Simulation summary

According to MACE-MPA-0 (machine-learned potential), La3Cu2Zn7 in C2/m has a shear modulus (Hill average) of 26.67 GPa, a Young's modulus (Hill average) of 69.83 GPa, an elastic constant C11 of 93.36 GPa, an elastic constant C12 of 42.18 GPa, an elastic constant C13 of 47.00 GPa and an elastic constant C33 of 90.52 GPa.
At the r2SCAN+D3(BJ)-ATM level, the (10$\bar{1}$1) facet of Y$_3$Se$_2$ in R$\bar{3}$c (film 8.5 angstroms in thickness) shows a surface energy of 1.02 J/m2.
According to PBEsol, CuCdAlTe3 in Cm has a computed smallest direct gap of 0.554 eV.
At the r²SCAN level, Al$_2$Ga$_8$Zn in P4/mmm shows a density of states within about 0.4 eV of the Fermi level of 0.354 states/eV per atom.
At the vdW-DF-cx level, the (100) facet of Ni$_5$Mn in Cmmm (film 7.0 angstroms in thickness) shows a magnetic moment of 1.08 μB/atom.
According to HISS, a (001) film of CaMgS2 (about 8 Å thick (on the ordered crystal's own axes), with Cd for the outermost Mg) has a computed band gap of 3.89 eV.
At the HISS+SOC level, the (100) facet of Ba$_4$PBiO in I4mm (film 5.1 angstroms in thickness) shows an electron affinity of 1.25 eV.
According to GAM, neutral Pd$_{\mathrm{Sb}}$ (9-fold site) in Pd$_6$SrSb$_4$ in P$\bar{6}$m2 (supercell of 33 atoms) has a density of states within about 0.4 eV of the Fermi level of 0.550 states/eV per atom.
According to r2SCAN+rVV10, Cs$_2$TeOF$_4$ in Cmcm has a computed widest gap near the Fermi level of 5.640 eV and a computed gap between filled and empty levels of 5.640 eV.
At the HSE06 level, the (100) facet of WTi$_2$B$_2$ in P4/mbm (film 9.0 angstroms in thickness) (remark: doubtful: it includes the strain energy of another functional's geometry) shows a surface energy of 3.69 J/m2.
At the RS-DDH level, MnGdGe$_2$O$_7$ in Cmme shows a computed widest gap near the Fermi level of 3.970 eV, a computed gap between filled and empty levels of 3.970 eV and a largest spin moment on one atom of 6.943 μB.
According to r²SCAN, Ti$_{\mathrm{Hf}}$ in Co$_4$Hf$_2$ScSi$_4$ in C2/m (1-in-6 replacement) has a density of states within about 0.4 eV of the Fermi level of 0.592 states/eV per atom.
At the PBEsol+DMFT level, Heusler MnRu2Ga in Fm-3m (remark: not the ground state) shows a largest lasting moment of a d shell in the paramagnet of 2.846 μB and a largest instantaneous moment of a d shell of 3.170 μB.
According to r²SCAN, V$_3$Te in Pm$\bar{3}$n has a Poisson's ratio (Hill average) of 0.265, a longitudinal speed of sound in a polycrystal of 6.453 km/s, a transverse speed of sound in a polycrystal of 3.648 km/s and an elastic Debye temperature of 494.3 K.
According to HSE06, Ge$_{\mathrm{In}}$ in InAuHf in P$\bar{6}$m2 (1-in-12 replacement) (remark: doubtful) has a density of states within about 0.4 eV of the Fermi level of 0.342 states/eV per atom.
According to r²SCAN, neutral Vac$_{\mathrm{Nb}}$ in CuPd$_6$Nb in P4/mmm (supercell of 32 atoms) has a mean outward shift of the defect site's first shell of neighbours of 0.001 Å and a largest shift of a host atom of 0.026 Å.